Sr2Pt4NiGe3 (P-4m2, tetragonal), neutral Ge vacancy (V(Ge)) (4-fold site), calculated in a cell of 30 atoms / PBEsol / N(E) within ~0.4 eV of E_F: 0.674 states/eV per atom
K6AsBi (11-20) (P-6m2, hexagonal), d_slab = 8.9 Å / PET-OMat-S (machine-learned potential) / E_surf: 0.20 J m⁻²